Computed values

DFT (PBE) predicts that the (001) BaH2 surface (No. 62) (7.8 Å film) has an ionization energy of 3.71 eV.
DFT (r2SCAN) gives the (110) MnCoPd2 surface (No. 47) (8.9 Å film) an electronic DOS in a window of about ±0.2 eV centered on the Fermi energy of 0.462 states/eV per atom, a spin polarization ratio near the Fermi energy of -30.00 % and a maximum spin magnetic moment on a single atom of 4.228 Bohr magnetons.
DFT (PBE) predicts that O substituting for N (next to 3 Hf and 3 Zr) in Hf2Zr2CN3 (R-3m) (8.33% O) has a cell parameter a of 3.252 Å, a lattice parameter c of 31.89 Å, an average distance from the impurity site to the 6 nearest atoms of 2.378 Å and a ΔV_atom/V_atom of 0.142 %.
DFT (PBE) predicts that Zn7InS8 (P3m1) (far pair) (remark: doubtful: it includes the strain energy of another functional's geometry) has a pairwise interaction energy ΔE_int (positive = repulsive) of -0.610 eV.
DFT (LDA) gives SiGeO4 (C2221) (remark: doubtful: it includes the strain energy of another functional's geometry) a formation energy per atom of -2.41 eV/atom.
DFT (PBE) gives Ge substituting for Si (5-fold site) in CaIn2Si2 (P2) (1 in 12) (remark: doubtful: it includes the strain energy of another functional's geometry) a substitution energy of -0.42 eV.
DFT (PBE) predicts that Bi replacing Ti (Bi(Ti)) in a sheet of Ti3SnS8 (1 in 9) has a computed highest occupied to lowest unoccupied eigenvalue gap of 0.000 eV.
PBE+D3(BJ) gives a two-dimensional crystal of ordered Mg0.5Zn0.5Cl2 (No. 12) (1 layer) a formation energy per atom of -1.57 eV/atom.
DFT (PBEsol) predicts that Mg8ZnCdO10 (No. 166) has an electron effective mass m* of 0.58 m_0.
DFT (PBE) predicts that FeNiB2 (No. 31) has a V/N of 7.9 Å^3/atom.
PBE+D3(BJ)-ATM predicts that the (110) rock-salt KCl surface (20.3 Å film) has an electron affinity χ of 1.38 eV. Measurements on KCl (Fm-3m) find an electron affinity of 0.4 eV.
DFT (r2SCAN) predicts that Pd replacing Ni (Pd(Ni)) in PtNiSi2 (No. 31) (1 in 8) has an electronic DOS in a window of about ±0.4 eV centered on the Fermi energy of 0.276 states/eV per atom.